DFT results

crystal  space group  case  method  remark  result
ordered Sn0.25Ge0.125Si0.625  Ima2  -  r2SCAN  -  formation energy 0.13 eV atom⁻¹
MoO12Y6  R-3  -  PBEsol  -  incompressibility 154 GPa
B2GaInN4  P3m1  -  vdW-DF  -  m_e* 0.27 m_e
InPd7  I4/mmm  uniaxial ε_[001] = -4.5%, ε_⊥ = 0  MS-B86bl  -  DOS near E_F (about ±0.2 eV) 1.190 states/eV per atom
Cu2InBi3  Amm2  -  PBEsol  -  DOS near E_F (about ±0.2 eV) 0.391 states/eV per atom
AlRuTi  Pmma  -  r2SCAN+D3(BJ)-ATM  -  DOS near E_F (about ±0.4 eV) 0.603 states/eV per atom
CrMg2N4Ta  P2/m  uniaxial strain ∥ [100]: -1.5%  SevenNet-0 (machine-learned potential)  -  E_strained − E_unstrained 1.795 meV/atom; tension-positive uniaxial stress -3.666 GPa
AuCsO  Cmcm  -  PBEsol  -  mean electronic dielectric constant ε_∞ 4.029; static refractive index n(0) averaged over directions 2.007
GeSc2Se4  P1  P1 configuration, 50% heteroatomic pairs  HSE06  -  calculated band gap 1.12 eV
ordered Mg1.5Zn0.5Au  Cmmm  uniaxial strain ∥ [010]: -1%  r2SCAN  -  mean atomic volume 17.2 Å³/atom
ordered In0.875Al0.125P  Pmm2  -  HSE06  -  calculated band gap 0.00 eV
FeMnNi3Pt3  C2/m  -  r2SCAN  -  v_L (polycrystal) 5.034 km s⁻¹; transverse elastic wave velocity in the polycrystal 2.731 km s⁻¹; elastic Debye temperature θ_D 384.8 K
Ni3Sn-type InTi3  -  -  BLYP  -  DOS near E_F (about ±0.2 eV) 1.025 states/eV per atom
Ag4InSc5  P4/mmm  -  SevenNet-l3i5 (machine-learned potential)  -  incompressibility 68 GPa
H6NaPrRu  F-43m  -  SevenNet-0 (machine-learned potential)  -  lowest zone-centre optic mode frequency (negative when imaginary) 102.5 cm⁻¹
CsK2I3  P-3m1  -  HSE06  -  density 3.279 g/cm3; average nearest-neighbor distance 3.645 angstrom; lattice constant a 5.198 angstrom; c-axis length 12.81 angstrom; mean bond length between the I site and its 6 nearest neighbours 3.686 angstrom
C4Hf5N  Immm  -  r2SCAN  -  elastic Debye temperature θ_D 568.5 K
Mn8PdRu3  P4/mmm  -  r2SCAN  doubtful: it relaxed to a cell whose proportions differ from the given one's by over 8%  formation energy 0.01 eV atom⁻¹
Bi2HgSn  Fm-3m  at a pressure of 3 GPa  PBEsol  doubtful  DOS near E_F (about ±0.2 eV) 0.634 states/eV per atom; avg. Fermi velocity v_F 8.581 10⁵ m/s
Ga3Rh4Sc  R-3m  -  PBEsol  -  C33 336.3 GPa; C44 73.05 GPa; ν (Hill average) 0.322; v_L (polycrystal) 5.549 km s⁻¹; transverse elastic wave velocity in the polycrystal 2.843 km s⁻¹; elastic Debye temperature θ_D 393.7 K
Mn4Ni3Pd2Pt  P4mm  -  r2SCAN+SOC  -  calculated band gap 0.00 eV
Fe2Pd7Pt3  C2/m  -  HSE12s  -  magnetic moment per atom 0.94 μB/atom
Hf2N5NbTi2  R-3m  -  r2SCAN  -  mean atomic volume 10.6 Å³/atom
AsCuN2  C2  -  WC  doubtful: it includes the strain energy of another functional's geometry  total energy with respect to the I-42d-ordered phase 102.1 meV/atom